According to vdW-DF-cx, a neutral I vacancy (site 2 of 2) in SnI2O6F2 (P21) (44-atom cell, from the pure elements) (remark: doubtful: it includes the strain energy of another functional's geometry) has a formation energy of 2.72 eV.
According to vdW-DF3-opt2, v_Zr^{0} in ZrV4Mo (F-43m) (24-atom cell, from the pure elements) (remark: doubtful: it includes the strain energy of another functional's geometry) has a formation energy of 5.30 eV.
According to PET-MAD-S 1.6 (machine-learned potential), V_Hf^{0} in HfZrGe2 (R-3m) (52-atom cell, from the pure elements) has a formation energy of 3.19 eV.
At the LDA level, Hg_Te^{0} in KNaHgTe2 (I-4m2) (25-atom cell, from the pure elements) (remark: doubtful: it includes the strain energy of another functional's geometry) shows a formation energy of 1.13 eV.
According to HSE, Al_Zn^{0} in Ti2ZnAl (P4/mmm) (32-atom cell, from the pure elements) (remark: doubtful: it includes the strain energy of another functional's geometry) has a formation energy of -0.60 eV.
At the r²SCAN+D3(BJ) level, V_Te^{0} (site 3 of 5) in Bi3SbSTe5 (Cm) (30-atom cell, from the pure elements) shows a formation energy of 1.75 eV.
At the r²SCAN level, V_Fe^{0} in HfFe2B2 (I4/mmm) (40-atom cell, from the pure elements) shows a formation energy of 2.43 eV.
At the r²SCAN+D3(BJ) level, V_Cl^{0} (1-fold site) in TaCl3Br (Immm) (30-atom cell, from the pure elements) shows a formation energy of 3.04 eV.
According to GGA-PBEsol, V_Ti^{0} in Ti2MoRu (P4/mmm) (32-atom cell, from the pure elements) has a formation energy of 4.01 eV.
At the SevenNet-0 (machine-learned potential) level, V_Pd^{0} (site 3 of 3) in Ca2Pd4Ge3Si (P-4m2) (30-atom cell, from the pure elements) shows a formation energy of 1.31 eV.
At the r²SCAN level, Ta_Mo^{0} in Ta3Mo (Fm-3m) (32-atom cell, Ta-rich) shows a formation energy of -0.02 eV.
According to rVV10, Hf_Ta^{0} in Hf2TaS5Te (P3m1) (36-atom cell, from the pure elements) has a formation energy of -1.84 eV.